Task: estimate the DFT-HSE06 result for V_N defect in the interface region of Si₃N₄ on Si(111) (1.2 Å from interface 1 in a-Si₃N₄, coordinated by 3 Si) (remark: one site in one model).
Answer: total spin magnetic moment (q = 0) 1 Bohr magnetons, minimum Si–Si distance across the vacancy (q = 0) 2.65 angstrom and largest Hirshfeld-projected spin on any one atom, an Si atom, charge state 0 0.49 Bohr magnetons

Task: estimate the DFT-r2SCAN result for an In atom (bonded to 5 O; 3.65 Å from the defect) at an O vacancy holding one H (charge +1; as H on metal; the missing O was bonded to 4 Zn; nearest metals Zn at 1.9 Å, Zn at 2.0 Å, Zn at 2.1 Å, Zn at 2.7 Å and Zn at 3.4 Å) in indium zinc oxide (amorphous, 1 In per 3 Zn) (remark: such values missed their lab check, which had only other elements; a learned potential made the glass).
Answer: C_Q(¹¹⁵In) -130 MHz and asymmetry parameter of the nuclear quadrupole interaction 0.60